When V substituting for Te (site 1 of 3) in alpha-As2Te3 (C2/m) (16.7% V) is calculated with LDA (remark: doubtful: the moment doesn't fit the electron count, so bands are partly filled on this k-mesh), the total magnetization of the cell is 1.198 Bohr magnetons and the max. atomic spin moment m_s is 1.108 Bohr magnetons.
We ran PET-MAD-S 1.6 (machine-learned potential) on monoclinic Ti2Nb3MoSi2 (#5) and found that its aggregate shear-wave velocity V_S is 3.320 km s⁻¹ and its elastic Debye temperature θ_D is 440.1 K.